Calculations on the (110) surface of tetragonal Nb3Au (P4/mmm, no. 123) (11.9 Å thick film) with WC yield an electronic DOS in a window of about ±0.2 eV centered on the Fermi energy of 0.952 states/eV per atom.
Calculations on tetragonal FePtCu2 (I-4m2, no. 119) with vdW-DF-C09 yield an electronic DOS in a window of about ±0.2 eV centered on the Fermi energy of 0.803 states/eV per atom, a Fermi velocity averaged over the Fermi surface of 2.735 10⁵ m/s, a spin polarisation in the vicinity of the Fermi level of -65.18 % and a maximum spin magnetic moment on a single atom of 2.997 Bohr magnetons.
With HSEsol, we obtain for the (100) surface of tetragonal MnAu2Ag (I-4m2, no. 119) (4.0 Å thick film) (remark: doubtful) an electronic DOS in a window of about ±0.2 eV centered on the Fermi energy of 0.349 states/eV per atom and a spin polarisation in the vicinity of the Fermi level of 0.48 %.
With rev-vdW-DF2, we obtain for the (110) surface of cubic Rh2CuAl (Fm-3m, no. 225) (6.3 Å thick film) an electronic DOS in a window of about ±0.2 eV centered on the Fermi energy of 0.946 states/eV per atom.
With DFT-HSE06, we obtain for the (111) surface of cubic Rh6Al2B (Fm-3m, no. 225) (13.5 Å thick film) an electronic DOS in a window of about ±0.2 eV centered on the Fermi energy of 0.520 states/eV per atom.
Calculations on orthorhombic Pd6AuZn2 (Fmmm, no. 69) with r2SCAN+SOC yield an electronic DOS in a window of about ±0.2 eV centered on the Fermi energy of 0.477 states/eV per atom.
With HSE12, we obtain for the (010) surface of Ta2Pd (Fmmm) (12.8 Å film) an electronic DOS in a window of about ±0.2 eV centered on the Fermi energy of 0.621 states/eV per atom.
With DFT-HSE06, we obtain for the (101) surface of tetragonal Rh3Si (I4/mcm, no. 140) (10.8 Å thick film) an electronic DOS in a window of about ±0.2 eV centered on the Fermi energy of 0.559 states/eV per atom.
With DFT-PBEsol, we obtain for hexagonal Ti2Si (P-62m, no. 189) an electronic DOS in a window of about ±0.2 eV centered on the Fermi energy of 0.583 states/eV per atom.
Calculations on the (11-20) surface of ZrTiNb2N4 (P3m1) (4.5 Å film) with DFT-r2SCAN yield an electronic DOS in a window of about ±0.2 eV centered on the Fermi energy of 0.567 states/eV per atom.
Calculations on a (100) film of Mn3Ga2Al2 (about 8 Å thick (on the ordered crystal's own axes), with Sn for the outermost Al) with DFT-r2SCAN yield an electronic DOS in a window of about ±0.2 eV centered on the Fermi energy of 0.479 states/eV per atom, a spin polarisation in the vicinity of the Fermi level of -41.60 % and a maximum spin magnetic moment on a single atom of 3.509 Bohr magnetons.
With BEEF-vdW, we obtain for cubic VRuIrGa (F-43m, no. 216) an electronic DOS in a window of about ±0.2 eV centered on the Fermi energy of 0.933 states/eV per atom, a Fermi velocity averaged over the Fermi surface of 1.528 10⁵ m/s, a spin polarisation in the vicinity of the Fermi level of 84.43 % and a maximum spin magnetic moment on a single atom of 0.956 Bohr magnetons.
Calculations on the (10-10) surface of trigonal Ba6Pt2Au (P-31m, no. 162) (6.8 Å thick film) with DFT-HSE06 yield an electronic DOS in a window of about ±0.2 eV centered on the Fermi energy of 0.659 states/eV per atom.
Calculations on CaMgGa2Al (I-4m2) with DFT-r2SCAN yield an electronic DOS in a window of about ±0.2 eV centered on the Fermi energy of 0.219 states/eV per atom.
With TM, we obtain for orthorhombic AuIn3 (Pmmn, no. 59) (remark: doubtful) an electronic DOS in a window of about ±0.2 eV centered on the Fermi energy of 0.411 states/eV per atom.
With DFT (LDA), we obtain for Ba4CaZn (P4/mmm) an electronic DOS in a window of about ±0.2 eV centered on the Fermi energy of 1.498 states/eV per atom.
Calculations on rhombohedral K2AgNiBr6 (R-3, no. 148) with DFT-PBEsol yield an electronic DOS in a window of about ±0.2 eV centered on the Fermi energy of 0.232 states/eV per atom, a spin polarisation in the vicinity of the Fermi level of 28.89 % and a maximum spin magnetic moment on a single atom of 0.635 Bohr magnetons.
With DFT-HSE06, we obtain for the (10-10) surface of LaPd2Ga (P63/mmc) (7.6 Å film) (remark: doubtful) an electronic DOS in a window of about ±0.2 eV centered on the Fermi energy of 0.479 states/eV per atom.
Calculations on the (110) surface of cubic RuFeIrSi (F-43m, no. 216) (8.3 Å thick film) with DFT-HSE06 yield an electronic DOS in a window of about ±0.2 eV centered on the Fermi energy of 0.354 states/eV per atom, a spin polarisation in the vicinity of the Fermi level of 8.76 % and a maximum spin magnetic moment on a single atom of 3.675 Bohr magnetons.
Calculations on the (11-20) surface of trigonal La2Pt3NiIn2 (P3m1, no. 156) (4.6 Å thick film) with DFT-HSE06 yield an electronic DOS in a window of about ±0.2 eV centered on the Fermi energy of 0.407 states/eV per atom.
Calculations on the (001) surface of tetragonal Fe4Pd4Ni (I4/mmm, no. 139) (5.4 Å thick film) with HISS (remark: doubtful: the run may have ended in a false, metastable or unconverged electronic or spin state) yield an electronic DOS in a window of about ±0.2 eV centered on the Fermi energy of 0.271 states/eV per atom and a spin polarisation in the vicinity of the Fermi level of -2.36 %.
Calculations on the (001) surface of orthorhombic LaAlGe2 (Cmcm, no. 63) (9.4 Å thick film) with BEEF-vdW (remark: doubtful) yield an electronic DOS in a window of about ±0.2 eV centered on the Fermi energy of 0.320 states/eV per atom.
Calculations on the (010) surface of La3Pd2Sn4 (C2/m) (9.4 Å film) with vdW-DF-cx yield an electronic DOS in a window of about ±0.2 eV centered on the Fermi energy of 0.677 states/eV per atom.
With r2SCAN+SOC, we obtain for the (0001) surface of D019 La3Al (5.4 Å thick film) an electronic DOS in a window of about ±0.2 eV centered on the Fermi energy of 1.253 states/eV per atom.
Calculations on a (010) film of NiCu2Al2 (about 7 Å thick ({001} on the underlying tetragonal axes), with In for the outermost Al) with DFT-HSE06 (remark: doubtful) yield an electronic DOS in a window of about ±0.2 eV centered on the Fermi energy of 0.324 states/eV per atom.
With DFT (LDA), we obtain for trigonal BaCaAg2Zn2 (P-3m1, no. 164) an electronic DOS in a window of about ±0.2 eV centered on the Fermi energy of 0.618 states/eV per atom.
Calculations on the (110) surface of tetragonal MgAu2Bi (P4/mmm, no. 123) (9.7 Å thick film) with PBEsol+D3 yield an electronic DOS in a window of about ±0.2 eV centered on the Fermi energy of 0.337 states/eV per atom.
With DFT-HSE06, we obtain for monoclinic Ni7Zn3 (C2/m, no. 12) an electronic DOS in a window of about ±0.2 eV centered on the Fermi energy of 0.282 states/eV per atom, a spin polarisation in the vicinity of the Fermi level of -31.03 % and a maximum spin magnetic moment on a single atom of 0.835 Bohr magnetons.
Calculations on the (001) surface of K2IrCl2Br4 (C2/m) (17.5 Å film) with TASK yield an electronic DOS in a window of about ±0.2 eV centered on the Fermi energy of 0.576 states/eV per atom, a spin polarisation in the vicinity of the Fermi level of -97.14 % and a maximum spin magnetic moment on a single atom of 0.674 Bohr magnetons.
With DFT-HSE06, we obtain for hexagonal ordered Ba0.5Sr0.5Au2 (P6/mmm, no. 191) an electronic DOS in a window of about ±0.2 eV centered on the Fermi energy of 0.287 states/eV per atom.
Calculations on orthorhombic Mg2Rh3In (Cmmm, no. 65) with DFT-HSE06 yield an electronic DOS in a window of about ±0.2 eV centered on the Fermi energy of 0.316 states/eV per atom.
Calculations on a film, in (110) orientation, of ordered Mg0.8Zn0.2Ag (~9 Å thick) with HSE12s (remark: doubtful) yield an electronic DOS in a window of about ±0.2 eV centered on the Fermi energy of 0.322 states/eV per atom.